Simulation summary

interstitial B atom beneath the Rh(110) surface, energetically most favourable site 2.15–4.3 Å into the slab, at 1.6 B atoms per square nanometre; rev-vdW-DF2 (remark: this method missed its lab check on pure metals); reaction energy ΔE for BH$_{3}$(g) → absorbed B + 3/2 H$_{2}$(g) (ΔE < 0 exothermic): -1.07 eV; ΔE relative to on-surface B: 0.75 eV
gallium zinc oxide (amorphous, 1 Ga per 5 Zn), O atom (bonded to 3 Ga; 3.98 Å from the defect) at interstitial H (charge +1; as a hydroxyl; nearest metals Zn at 2.4 Å, Ga at 2.5 Å, Zn at 2.6 Å, Ga at 2.6 Å and Zn at 2.8 Å); DFT-r2SCAN (remark: such values missed their lab check; a learned potential made the glass); NQCC C_Q for ¹⁷O: 4.36 MHz; asymmetry parameter of the nuclear quadrupole interaction: 0.44
diffusion of the pair of substitutional Sb and a vacancy on Si sites in bulk tetragonal MoSi2; DFT-r2SCAN (remark: this method missed its lab check); E$_{m}$: 0.97 eV
the reaction Ir(hfac)(CO)2* → Ir(hfac)(CO)* + CO* on Ir(111) precovered with 1.2 hfac per nm², 1.61 nm² cell, hfac: hexafluoroacetylacetonate; harmonic transition-state theory on r²SCAN+rVV10//rev-vdW-DF2 (remark: the same calculation in rev-vdW-DF2 missed its lab check on clean surfaces' barriers; may be too fast, as any rise to the separated fragments isn't counted); lg(k$_{fwd}$/s⁻¹) at 200 °C: 10.8; lg(k$_{fwd}$/s⁻¹) at 300 °C: 11.0; lg(k$_{fwd}$/s⁻¹) at 400 °C: 11.2; log₁₀ of the reaction probability per gas-surface collision at 300 °C, without blocking by the layer: 0.0